Calculated properties

AuURbTe3(110) (space group Cmcm), thickness t = 8.3 Å by GGA-PBEsol -> magnetic moment 0.33 μB per atom
Pd3V(0001) (space group P6_3/mmc), thickness t = 6.6 Å by GGA-PBEsol -> magnetic moment 0.18 μB per atom
GaCoRuV(110) (space group F-43m), thickness t = 4.1 Å by r²SCAN (remark: doubtful) -> magnetic moment 0.05 μB per atom
Mn2Ge (space group Fmmm) by DFT-LDA -> magnetic moment 2.03 μB per atom
dysprosium aluminate(001) (space group Pnma), thickness t = 10.3 Å by GGA-PBEsol (remark: doubtful) -> magnetic moment 0.50 μB per atom
trivanadium tetrasulfide(010) (space group C2/m), thickness t = 4.8 Å by GGA-PBEsol (remark: not the ground state) -> magnetic moment 0.20 μB per atom
Cu4MnTe4 (space group I-42m) by PBEsol+SOC -> magnetic moment 0.35 μB per atom
MnUBa2S5O (space group I4mm) by r²SCAN -> magnetic moment 0.50 μB per atom